Within rev-vdW-DF2, TiPdNiAl(110) (F-43m, No. 216) (slab thickness = 12.8 Å) is found to have an electron work function of 4.50 eV. Within HSE06, CaCuO2(001) (Cmcm, No. 63) (slab thickness = 5.7 Å) is found to have an electron work function of 3.70 eV.